Computed values

[HSE06] (001) monoclinic C6H6CuN8O4 surface in P21/c, no. 14, terminated by N (out of ON2), with N, CH, ON (out of ON2) and N beneath, from the bulk band edges: ionization potential = 8.3 eV
[r2SCAN+U] (21-34) rhombohedral CaVO2 surface in R-3m, no. 166, CaVO2-terminated, with CaVO2 beneath, from the bulk band edges: ionization potential = 2.5 eV
[r2SCAN+U] (001) monoclinic BaMoO3 surface in Cm, no. 8, terminated by 3 O, with Ba beneath, from the bulk band edges: ionization potential = 3.8 eV
[HSE06] (011) orthorhombic AgNb3O8 surface in Ibam, no. 72, O-terminated, with O beneath, from the bulk band edges: ionization potential = 8.4 eV
[r2SCAN+rVV10] K2ZnCl4 in Pna21, (110) surface, ending in 2 Cl over K, from the bulk band edges: ionization potential = 6.7 eV
[HSE06] rucklidgeite (PbBi2Te4) in R-3m, no. 166, (0001) surface plane, Te-terminated, with Bi beneath, from the bulk band edges: ionization potential = 5.2 eV
[r2SCAN] Ba5Si2N6 in P212121, (021) surface, ending in 2 Ba over Ba, N, N and 2 Ba, from the bulk band edges: ionization potential = 2.1 eV
[r2SCAN] (100) monoclinic K2NaTlO3 surface in P21/c, no. 14, K-terminated, with Na beneath, from the bulk band edges: ionization potential = 3.4 eV
[HSE06] (010) orthorhombic MgTa2S4 surface in Imm2, no. 44, terminated by 2 S, with 2 Ta beneath, from the bulk band edges: ionization potential = 5.8 eV
[HSE06] K2CrO4 in Pnma, (100) surface, ending in KO over K, from the bulk band edges: ionization potential = 6.7 eV
[r2SCAN+rVV10] (100) tetragonal Ca4GeSe5 surface in I4, no. 79, GeSe-terminated, with CaSe beneath, from the bulk band edges: ionization potential = 5.2 eV
[r2SCAN+rVV10] ZnTe in P6422, (10-10) surface, ending in half a plane of Zn2Te2 over ZnTe, from the bulk band edges: ionization potential = 5.2 eV [experiment: ZnTe (F-43m): ionisation energy = 5.79 eV]